First-principles data

Crystal; Case; Method; Remark; Result
a 2-atom Ni cluster on α-cristobalite SiO2(101) with 2.4 OSiMe3 and 2.4 OH per nm²; lowest form found, unreacted with the surface; HSE06+D3(BJ)//r2SCAN+rVV10; "the same calculation in r2SCAN+rVV10 missed its lab check; may include a change of the surface itself; an atom lies within the surface; rests on an intact structure that is metastable against reacting with the surface"; "island binding energy per atom with respect to well-separated adatoms (> 0 if bound) 0.60 eV; energy required to detach a single atom from the cluster onto the bare surface as an isolated adatom 1.21 eV"
4-atom Mn cluster on bare C54 TiSi₂, (001) face; most stable structure located, not reacted with the substrate; RPBE; "the same calculation in r2SCAN+rVV10 missed its lab check; rests on an intact structure that is metastable against reacting with the surface; its magnetic state differs between methods; the thin slab distorts; the surface is metastable, as it has a lower form"; "island binding energy per atom with respect to well-separated adatoms (> 0 if bound) 0.50 eV; energy required to detach a single atom from the cluster onto the bare surface as an isolated adatom 0.37 eV; average energy per atom needed to remove all atoms of the cluster from the surface to vacuum as free atoms 2.66 eV; ΔE of fission into supported clusters of size 2 and 2 0.49 eV"